Computed values

[DFT (r2SCAN)] rhombohedral ScCu₂Ga₄ (#166), lattice parameters set to ScIr₂Ga₄ values: electronic density of states near the Fermi level (within about 0.2 eV) = 0.312 states/eV per atom
[r2SCAN+rVV10] rhombohedral LuNiCuZn (#160): electronic density of states near the Fermi level (within about 0.2 eV) = 0.498 states/eV per atom, mean Fermi speed = 5.981 10⁵ m/s, unscreened plasma energy averaged over polarisation directions = 6.131 eV, in-plane Drude plasma frequency = 6.796 eV, c-axis Drude plasma frequency = 4.518 eV, ρ × λ (directional average) = 9.251 10⁻¹⁶ Ω m²
[DFT (r2SCAN)] tetragonal ScTa₂Al₄ (#139): electronic density of states near the Fermi level (within about 0.2 eV) = 0.366 states/eV per atom
[r2SCAN+SOC] Zn6In2N (Fm-3m) (remark: doubtful: the k-mesh, or the interpolation on it, may be too coarse): electronic density of states near the Fermi level (within about 0.2 eV) = 0.227 states/eV per atom
[DFT-LDA] ScNb2B4 (Immm): electronic density of states near the Fermi level (within about 0.2 eV) = 0.225 states/eV per atom
[DFT (r2SCAN)] cubic PtAg₃ (#221), uniaxial strain ∥ [001]: +2%, transverse dimensions constant: electronic density of states near the Fermi level (within about 0.2 eV) = 0.285 states/eV per atom, mean Fermi speed = 9.975 10⁵ m/s, E_strain = 3.433 meV atom⁻¹, uniaxial normal stress (compression negative) = 3.211 GPa
[hybrid DFT (HSE06)] hexagonal MoPd₅ (#189): electronic density of states near the Fermi level (within about 0.2 eV) = 0.573 states/eV per atom
[DFT (r2SCAN)] trigonal Hf₃MnP₄ (#156): electronic density of states near the Fermi level (within about 0.2 eV) = 0.349 states/eV per atom
[DFT (PBEsol)] cubic Ta₂MoIr (#225), lattice parameters set to Ta₂NbIr values: electronic density of states near the Fermi level (within about 0.2 eV) = 0.747 states/eV per atom, mean Fermi speed = 4.216 10⁵ m/s
[hybrid DFT (HSE06)] tetragonal TaV₂ (#139), lattice parameters set to ZrV₂ values: electronic density of states near the Fermi level (within about 0.2 eV) = 1.187 states/eV per atom, mean Fermi speed = 3.757 10⁵ m/s
[vdW-DF2] tetragonal SrRhGe₃ (#107): electronic density of states near the Fermi level (within about 0.2 eV) = 0.422 states/eV per atom
[DFT (PBEsol)] monoclinic In₂AlSb₃ (#8): electronic density of states near the Fermi level (within about 0.2 eV) = 0.409 states/eV per atom
[DFT (r2SCAN)] Zn7Sb (P-6m2) (remark: doubtful): electronic density of states near the Fermi level (within about 0.2 eV) = 0.375 states/eV per atom
[DFT (r2SCAN)] tetragonal TiTa₂Nb₃ (#123): electronic density of states near the Fermi level (within about 0.2 eV) = 1.627 states/eV per atom
[LDA (VWN)] tetragonal TiVPd₂Si₄ (#123): electronic density of states near the Fermi level (within about 0.2 eV) = 0.599 states/eV per atom
[DFT (r2SCAN)] cubic NbCoNiAl (#216), uniaxial strain ∥ [111]: +2%, transverse dimensions constant: electronic density of states near the Fermi level (within about 0.2 eV) = 0.685 states/eV per atom, mean Fermi speed = 2.926 10⁵ m/s, spin polarization near the Fermi level = -50.08 %, maximum atom-resolved spin moment = 1.485 μB, E_strain = 5.431 meV atom⁻¹, uniaxial normal stress (compression negative) = 6.353 GPa
[DFT (r2SCAN)] Au2AgIn2Sn (P-4m2): electronic density of states near the Fermi level (within about 0.2 eV) = 0.334 states/eV per atom
[r2SCAN+SOC] HfZrNbTe6 (P3m1), -0.8% biaxial strain in the (0001) plane: electronic density of states near the Fermi level (within about 0.2 eV) = 0.439 states/eV per atom
[hybrid DFT (HSE06)] tetragonal BaAlAgGe₂ (#119), lattice parameters set to BaMgAgGe₂ values: electronic density of states near the Fermi level (within about 0.2 eV) = 0.247 states/eV per atom
[rev-vdW-DF2] Nb3TiC4 (Cmmm): electronic density of states near the Fermi level (within about 0.2 eV) = 0.356 states/eV per atom
[DFT-LDA] triclinic ordered Si₀.₆₂₅Ge₀.₃₇₅ (#1): electronic density of states near the Fermi level (within about 0.2 eV) = 0.172 states/eV per atom
[DFT (PBEsol)] trigonal CaScCu₂Si₂ (#164): electronic density of states near the Fermi level (within about 0.2 eV) = 0.392 states/eV per atom, Hill-averaged shear modulus GH = 56.78 GPa, E_Hill = 139.2 GPa, elastic stiffness coefficient c11 = 208.2 GPa, elastic stiffness coefficient c12 = 44.38 GPa, elastic stiffness coefficient c13 = 47.67 GPa
[r2SCAN+rVV10] orthorhombic Ga₃AlAs₃N (#25), lattice parameters set to Ga₃AlP₃N values: electronic density of states near the Fermi level (within about 0.2 eV) = 0.028 states/eV per atom
[DFT (PBEsol)] tetragonal PdPtAgGa (#139), +2% biaxial strain in (001), no Poisson relaxation: electronic density of states near the Fermi level (within about 0.2 eV) = 0.291 states/eV per atom, E_strain = 13.09 meV atom⁻¹, mean in-plane normal stress in the tension-positive convention = 6.591 GPa